HSE06+D3(BJ) run on OsO2Cl2 in I4/mmm, sheet, 3 layers (remark: doubtful: the run may have ended in a false, metastable or unconverged electronic or spin state) finished: electron work function = 7.3 eV
GGA-PBEsol run on WC-type TaN, K dopant on a Ta site (KTa), 1 in 18 finished: DOS within ~0.4 eV of EF = 0.267 states/eV per atom
r2SCAN+D3(BJ)-ATM run on Ga5InAs3Sb3 in Pmm2 finished: calculated largest gap near EF = 0.252 eV, calculated HOMO-LUMO gap = 0.252 eV
GGA-PBEsol run on In3Pt12Ta in P4/mmm, Zn dopant on an In site (ZnIn) (site 1 of 2), 1 in 6 finished: substitution energy E_sub = 0.3 eV
SOGGA run on Sn2NiCu3Ag2 in Pm, neutral vacancy on the Ag sublattice (VAg) (next to 2 Ag, 4 Cu, 2 Ni and 4 Sn), 32-atom cell finished: DOS within ~0.4 eV of EF = 0.399 states/eV per atom
GGA-PBEsol run on Hg2Zn4S5Se in P3m1, neutral S-on-Hg antisite (site 1 of 2), 36-atom cell, from the pure elements finished: ΔEf = 1.8 eV
HSE run on PtPdAl in Pnma, neutral Pt-on-Pd antisite, 24-atom cell finished: DOS within ~0.4 eV of EF = 0.269 states/eV per atom
TM run on Cr6NbGe6 in P6/mmm (remark: doubtful: it includes the strain energy of another functional's geometry) finished: formation energy from the elements = -0.2 eV atom⁻¹
PET-MAD-S 1.6 (machine-learned potential) run on CaCsHF2 in P4/mmm finished: bulk modulus B = 41 GPa
WC run on In3RhCa3Ge2 (10-10) in P-62m, 6.3 Å film finished: DOS within ~0.2 eV of EF = 0.848 states/eV per atom
HSE06+D3(BJ) run on InGeS3 in C2/m finished: calculated smallest direct gap = 1.730 eV
PET-OMat-S (machine-learned potential) run on YbHg in Pm-3m, neutral Yb-on-Hg antisite, 32-atom cell, Yb-rich finished: ΔEf = 0.4 eV